rev-vdW-DF2 run on tBuNH2 adsorbed on bare CoSi2(111), ending in a Si-Co-Si trilayer, coverage 0.91 per nm², intact (remark: not checked against measurements) finished: E_slab+ads − E_slab − E_ads,free = -1.27 eV
r2SCAN + Landauer transport run on stack of hcp titanium (0001) topped by bcc tungsten (110), listed from the bottom up, matched at 14:15 surface cells, strained by up to 1%, close-packed rows parallel (remark: this method missed its lab check; an idealized interface; may not be converged) finished: RA product = 2.84 fΩ m², electron reflection coefficient R (mean), bottom Ti side incidence = 65.3 %, mean probability of electron backscattering into the upper W for incidence from that side = 70.5 %, area-normalised Landauer conductance, G/A = 0.2389 ×10¹⁵ S/m²
B2GP-PLYP-D3(BJ)//ωB97X-D3(BJ) run on gaseous Ir(iPr-amd)(CO)2, name: dicarbonyl(N,N'-diisopropylacetamidinato)iridium (remark: not checked against measurements) finished: IP_vert = 7.59 eV, adiabatic ionization energy = 7.35 eV, adiabatic electron affinity (AEA) = 0.17 eV, vertical photodetachment energy of the anion = 0.92 eV
transition-state theory on rev-vdW-DF2//r2SCAN+rVV10 run on amorphous Al2O3 film surface with an areal OH density of 7.2/nm², reaction [C3H7O]* + Mo(CO)6 → [C3H7O]Mo(CO)5* + CO at a full inhibitor layer of isopropanol (bound by iPrOH + OH* → C3H7O* + H2O; 3.6 per nm²), less one molecule per cell,, 1.11 nm² cell, gas at 10 Pa (remark: not checked against measurements; one patch of a glass that a learned potential made; the slab has a lower form; with estimated vibrations) finished: Arrhenius activation energy at 250 °C, relative to the adsorbed state = 1.38 eV, log10 of the first-order rate constant for reaction of the adsorbed species, in s⁻¹, at 250 °C = -0.9, log10 of the rate constant of the reverse reaction in s⁻¹ at 250 °C = 9.0, log10 of the reactive sticking probability at 250 °C = -13.7
ωB97X-D3(BJ) run on insertion NbCl5(g) + SiH2(g) → Nb(SiH2Cl)Cl4(g) finished: reaction entropy ΔSr (298 K, 1 bar) = -151.3 J/(mol K), zero-point vibrational energy contribution to the heat of reaction = 17.4 kJ mol⁻¹
RPBE on r2SCAN+rVV10 geometries run on one Ru atom on free-standing monolayer 1H-MoS2 with one S vacancy in the upper face, at 2% biaxial tension (remark: not checked against measurements; from below, a trap on the path costs more to leave; assumes that the spin changes freely) finished: top-to-bottom penetration barrier (Eb) from the as-landed adsorbed state = 3.15 eV, through-layer migration barrier for an atom landing on the lower face, relative to its landing site = 1.49 eV
r2SCAN+rVV10 run on amorphous GeS2, one Ar atom, at one cell's bottleneck, centred 2.34 Å from the nearest atom of the undisturbed glass, closest contact Ar to S 3.11 Å, at the transition state (remark: a learned potential made the glass; what the saddle joins is unconfirmed; the barrier is only a lower bound for its path) finished: net charge on the Ar atom by Bader partitioning = -0.03 e, largest single-atom displacement of the glass network = 0.80 angstrom, deformation energy of the glass = 0.52 eV
ωB97X-D3(BJ) run on gaseous CF3CHFCF3⁻, doublet, much stretched, anion of: 1,1,1,2,3,3,3-heptafluoropropane finished: vibrational zero-point energy = 1.227 eV
ωB97X-D3(BJ) run on gaseous RuH(N(SiH3)2)(C2H5)Cp(CO) (remark: a species has a lower, rearranged form) finished: net dipole moment = 5.60 D
RPBE run on Al in Fm-3m, under a constant hydrostatic pressure of 8 GPa, in tension along [100], other stresses relaxed, stress and strain counted from the hydrostatic state finished: σ_true (tension, ε = 1%) = 1.01 GPa, σ_true (tension, ε = 2.5%) = 2.50 GPa, σ_true (tension, ε = 5%) = 4.84 GPa, σ_true (tension, ε = 7.5%) = 7.03 GPa, σ_true (tension, ε = 10%) = 9.07 GPa, σ_true (tension, ε = 12.5%) = 10.8 GPa
LAK run on MgPd5P in P4/mmm (remark: not checked against measurements) finished: ρ₀λ product along a (constant mean free path approximation) = 21.0 ×10⁻¹⁶ Ω m², (ρ₀λ)_c, constant mean free path = 13.9 ×10⁻¹⁶ Ω m², ρλ averaged over directions at constant λ = 18.0 ×10⁻¹⁶ Ω m²
r2SCAN ΔSCF run on In-Ga-Zn oxide (amorphous, 3:1:1 metal atomic ratio), Zn atom (neighbours O at 1.90, 1.97, 2.00, 2.17 and 2.40 Å; nearest metal Zn at 2.92 Å), defect-free, quenched sample 4 (remark: not checked against measurements; a learned potential made the glass) finished: Zn 2p core-level binding energy shift relative to the Zn average in the defect-free film = -0.31 eV
RPBE-D3//r2SCAN+rVV10 run on SiH4 adsorbed on Si(100)-(2×1), with one OH and one H on each dimer, and every OH on the same side of the row, coverage 0.85 per nm², intact (remark: not checked against measurements) finished: E_slab+ads − E_slab − E_ads,free = -0.22 eV
r2SCAN+rVV10//rev-vdW-DF2 run on the reaction Mo(Cp)* → Mo* + (Cp)* on Mo/N-terminated β-Mo2N(001) (remark: the same calculation in rev-vdW-DF2 missed its lab check; no saddle, and the path may rise further) finished: top of the proposed energy profile, referenced to the adsorbed reactant = 1.22 eV
RPBE ΔSCF on r2SCAN+rVV10 geometries run on bare Rh(111) slab, F atom (bonded to Mo; F-Mo 1.85 Å) of intact adsorbed MoF6, coverage 1.01 per nm² (remark: its lab check passed, but had no case like this) finished: F 1s core-level binding energy relative to EF (calibrated against one experimental peak) = 683.42 eV
r2SCAN meta-GGA run on O_N in an amorphous-Ta2O5 stack between TiN(001) electrodes carrying 5.2×10¹⁴ additional O per cm², in the electrode's outer plane at interface 1, at a site bonded to 5 Ti, 8.6×10¹³ per cm² (remark: one site in one model; only its sign was checked against measurements) finished: electron injection barrier shift (positive = EWF increase) = -0.01 eV
r2SCAN-D4//ωB97X-D3(BJ) run on gas-phase dissociation ZnMe2(NHMe2) → ZnMe(NHMe2) + CH3 (remark: not checked against measurements) finished: bond strength (BDE, 0 K) = 2.94 eV
r2SCAN meta-GGA run on gallium zinc oxide (amorphous, 1 Ga per 2 Zn), O atom (bonded to 2 Ga and 1 Zn; 3.50 Å from the defect) at interstitial H (charge -1; as a hydroxyl; nearest metals Zn at 2.4 Å, Ga at 2.4 Å, Zn at 2.4 Å, Zn at 2.7 Å and Zn at 2.7 Å) (remark: such values missed their lab check; a learned potential made the glass; metals trap two of the electrons, and in HSE06 such forms are almost never as stable as charge +1) finished: ¹⁷O quadrupole coupling C_Q (eQV_zz/h) = 4.97 MHz, asymmetry parameter of the nuclear quadrupole interaction = 0.67
r2SCAN meta-GGA run on excess hydrogen atom in a-Ti60Ni40, in one cell, at the highest saddle of the easiest endless path, with nearby atoms Ni 1.59, Ti 1.87, Ti 1.97, Ti 1.97 Å away (remark: a learned potential made the glass; no mode is imaginary here, as the unstable one also moves the host) finished: frequency of the lowest of three localized H vibrations with the host held fixed = 78 cm^-1, median of the three hydrogen vibration frequencies in the frozen-host approximation = 1061 cm^-1, highest of the three local vibrational mode (LVM) frequencies of H in the frozen host = 1691 cm^-1
r2SCAN+rVV10 run on Si(NCO)4 on the (101) face of low-cristobalite SiO2 bearing 4.9 single silanol groups per nm², coverage 0.61 per nm², intact finished: surface deformation energy = 0.28 eV, ΔE_def of the adsorbate = 0.03 eV, E_int between the deformed adsorbate and surface = -1.19 eV, nonlocal dispersion component of E_ads = -0.39 eV
PBE0-D3(BJ)/SMD//B3LYP-D4 run on aqueous reaction with reactants HF and GeCl(OH)2(OGeH3) and products GeH3(OH) and GeFCl(OH)2, undissociated molecules at 1 mol/L in pure water, no explicit solvent (remark: checked against only a few measurements; the continuum hydrates HF too weakly) finished: Gibbs free energy change for the reaction at 25 °C = -17.5 kJ mol⁻¹
PBEsol + Boltzmann transport with a constant mean free path run on tetragonal LaNi2Si2 in I4/mmm, r2SCAN structure (remark: the same calculation in r2SCAN missed its lab check) finished: Hall carrier concentration nH at 295 K (from the magnitude of the mean RH) = 9.97 ×10²² cm⁻³, μH/λ at 295 K (mean free path λ in nm) = 0.559 cm² V⁻¹ s⁻¹
HISS run on an O vacancy with added Cl near the interface of amorphous Al2O3 on amorphous InGa3Zn2O8, 0.3 Å into the amorphous InGa3Zn2O8 from interface 1 (remark: one site in one model; shallow levels aren't counted) finished: lowest-formation-energy charge state across the whole amorphous InGa3Zn2O8 band gap = 1 e
r2SCAN+rVV10 run on regular Hf-O bond near the interface of HfO2/nitrided SiO2 on Si(001), 1.1 Å into the amorphous SiO2 from interface 2, the first interface of SiO2 with HfO2, total charge 0, reaction: Hf-O + H2 → Hf-H + H-O (remark: one path at one site in one model; the bonds that change differ from those named; an end point may not be fully relaxed; not checked against measurements) finished: ΔE‡ (forward) = 2.55 eV, backward barrier = 0.76 eV, energy difference between final and initial states, E_f − Ei = 1.80 eV